Calculated properties

1. CsHgAlTe3 [C2/c, no. 15]: r²SCAN E_form -0.74 eV/atom
2. antimony phosphide [Pnma, no. 62]: r²SCAN+rVV10 incompressibility 31 GPa
3. Cu2MgS3 [Cc, no. 9]: r²SCAN variation of reflectance R with polarisation at 555 nm 26 points
4. LiCu2As [F-43m, no. 216]: GGA-PBEsol E_form -0.14 eV/atom
5. Zn2Mo3O8 [P63mc, no. 186]: r²SCAN+U incompressibility 191 GPa
6. Pt2TiO6 [Pbcn, no. 60]: r²SCAN+U mean atomic volume 10.6 Å³ per atom
7. MoGa5 [I4/mcm, no. 140]: r²SCAN E_form 0.05 eV/atom
8. ZnBe3Te4 [I-43m, no. 217]: r²SCAN mean atomic volume 24.0 Å³ per atom
9. Pb4AsSe3 [Pm-3m, no. 221]: r²SCAN+rVV10 mean atomic volume 28.2 Å³ per atom
10. Li2CaO [P3m1, no. 156], spin-restricted: r²SCAN E_form -1.53 eV/atom
11. Y2Be2(BO3)3(OH)·H2O [P1, no. 1]: r²SCAN, static, by perturbation theory largest zero-frequency second-harmonic coefficient d for co-polarized fields 2.80 pm/V, powder-averaged static SHG coefficient 1.61 pm/V
12. CuZnAsO4 [P31]: r²SCAN+U E_form -1.30 eV/atom
13. Gd3ZnO [Pm-3m]: r²SCAN D_calc 8.34 g/cm3, signed distance to the hull of all other phases (positive above) 75 meV per atom, D(EF) 0.53 per eV per atom
14. PbSc2Te3Se [Pnma]: r²SCAN with the gap of HSE06, with independent particles film extinction coefficient at 365 nm 2.34, n (film, λ = 365 nm) 3.42
15. CaTi2SnO6 [Cmc21, no. 36]: r²SCAN mean atomic volume 12.3 Å³ per atom
16. Fe2VSi [Fm-3m]: r²SCAN total magnetic moment per atom 0.00 μ_B/atom
17. Sr3LaAgMn2O9 [P321, no. 150]: r²SCAN+U modulus of rigidity (G) 61 GPa, Young's modulus 156 GPa
18. CrIr2V3O12 [Cmmm]: r²SCAN+U largest local moment 2.27 μ_B, magnetization 0.00 T, abs((N_↑ − N_↓)/(N_↑ + N_↓)) at EF 0.00 %, energetic preference for ferromagnetism over the lowest-lying alternative ordering -8 meV per magnetic atom
19. MnBe6C2N2 [R-3m, no. 166]: HSE06 computed energy gap 2.43 eV
20. Fe2RuTe6 [P-31m, no. 162]: GGA-PBEsol incompressibility 111 GPa
21. rock salt scandium monosulfide: r²SCAN ρ(300 K) for 8 nm × 8 nm wire (r2SCAN, SOC-corrected where applicable) 38.2 μΩ-cm, electron Drude lifetime τD at T = 300 K from r2SCAN, with spin–orbit correction if any 3.4 fs, ρph(77 K) from Ziman's formula (r2SCAN, with any SOC correction) 5.37 μΩ-cm, unscreened free-carrier plasma energy (r2SCAN meta-GGA, any SOC correction included) 6.70 eV, phonon-limited temperature coefficient of resistivity α (300 K) 0.358 % per K, resistivity anisotropy ρ_max/ρ_min (r2SCAN, with any spin-orbit correction) 1.00
22. Ga2GeTe [Pmc21, no. 26]: r²SCAN+rVV10 effective electron mass mn* in the direction of lowest mass 0.21 mₑ, electron effective mass in the heaviest direction 0.37 mₑ, energy of the next band above the CBM at the same k-point, relative to the CBM 0.29 eV, minimum energy separation to the next conduction band for states near the CBM 0.07 eV, energy of the lowest opposite-spin conduction state above the conduction band minimum 0.00 eV, minimum eigenvalue of the hole effective-mass tensor 0.59 mₑ
23. MgSc3Zr2N6 [C2/m, no. 12]: r²SCAN E_form -1.97 eV/atom
24. In2Ga2SnTe4 [C2, no. 5], temperature: 600, bands: hse06, carriers: electrons, doping: 19: AMSET without the carriers' screening of phonons (r²SCAN's bands fitted to HSE06's, with spin-orbit coupling) polar optical phonon (POP) fraction of intrinsic electron scattering at 600 K 91 %, intrinsic electron–polar-phonon scattering rate at 600 K 35.3 per ps, AMSET n-type conductivity at 600 K for n = 10¹⁹ cm⁻³ 283 S/cm, n-type Seebeck coefficient S (10¹⁹ cm⁻³, 600 K, AMSET) -202 μV/K